Computed values

trigonal AlBP₂ (P-3m1); PBEsol+D3(BJ); electronic density of states near the Fermi level (within about 0.2 eV) 0.314 states/eV per atom
orthorhombic MnFe₇B₄ (Cmm2); vdW-DF-cx; magnetic moment per atom 0.97 Bohr magnetons per atom
monoclinic YSc₂Al₃N₆ (C2); DFT-HSE06; calculated band gap E_g 2.03 eV
rhombohedral ordered ScGa₀.₅Al₀.₅O₃ (R3); MACE-MPA-0+D3(BJ) (machine-learned potential); compression modulus 194 GPa
cubic CoTi₂ (Fm-3m); DFT-PBEsol; electronic density of states near the Fermi level (within about 0.2 eV) 0.966 states/eV per atom
rhombohedral ordered GaTe₀.₂₅Se₀.₅S₀.₂₅ (R3m), +4.5% biaxial strain in the (0001) plane; PBE+D3(BJ); mean atomic volume 26.3 Å³/atom
trigonal ZrSSe (P-3m1), on the lattice of SnSSe; optB88-vdW; calculated smallest direct gap 1.015 eV
tetragonal Cs₃PdF₅ (P4/mbm); MACE-MPA-0 (machine-learned potential); mean atomic volume 24.7 Å³/atom
tetragonal Rb₂Mn₃O₇ (P-42₁m); PBE+U; a-axis length 8.639 Å; c 5.974 Å
BiSc2InN4 (P4/mmm), on the lattice of YSc2InN4; SevenNet-0 (machine-learned potential); stiffness matrix element C44 63.89 GPa
monoclinic ordered YSc₀.₅In₁.₅N₃ (C2), +0.8% uniaxial strain along [001]; DFT-r2SCAN; a-axis length 5.825 Å; b 9.902 Å; c 5.868 Å; ρ 6.816 g/cc; mean nearest-neighbour (NN) spacing 2.315 Å; shortest N–neighbor distance in the first coordination shell 2.281 Å
rhombohedral TaWCo₃Cu (R3m); DFT-r2SCAN (remark: doubtful: it includes the strain energy of another functional's geometry); formation energy per atom 0.17 eV per atom
orthorhombic ordered Ge₀.₂₅Sn₀.₅Si₀.₂₅O₂ (Cmm2); DFT-PBEsol; mean atomic volume 10.3 Å³/atom
trigonal NbSn₂S₅Se (P3m1); PBE+D3(BJ); formation energy per atom -0.65 eV per atom
hexagonal CoAg (P6₃/mmc); DFT (LDA); mean atomic volume 13.2 Å³/atom
TlInNP (R3m), at 6 GPa; r²SCAN+SOC (remark: doubtful); average v_F 3.518 10⁵ m/s